First-principles data

CaAg (P4/mmm) by LDA (remark: doubtful: it includes the strain energy of another functional's geometry) -> mixing enthalpy (reference states: Ca and Ag, both in space group Fm-3m) -322.6 meV atom⁻¹